Simulation summary

LaNi2B2C in I4/mmm by r2SCAN -> calculated E_g 0.00 eV
MgZnSe2 in R-3m, +1% uniaxial strain along [0001] by HSE06@PBE -> calculated E_g 1.06 eV
WAs in P63mc, No. 186 by rev-vdW-DF2 -> calculated E_g 0.00 eV
GaAlN2 in Cm, -2% biaxial strain in the (010) plane by PBE -> calculated E_g 2.89 eV
BaPbTi2O6 in Pmm2, No. 25, -1.6% biaxial strain parallel to (010) by HSE06 -> calculated E_g 3.11 eV
zinc-blende zirconium(IV) carbide in F-43m, No. 216 by revPBE -> calculated E_g 0.49 eV
In4Al2As5Sb in Cm, No. 8 by LDA -> calculated E_g 0.00 eV
Al4PSb3 in Pmm2, +1% biaxial strain in the (001) plane by PBEsol -> calculated E_g 0.55 eV